DFT results

MACE-MPA-0 (machine-learned potential) predicts that Ge₃Mo₈Si (P422) has a volume of 14.8 A^3/atom.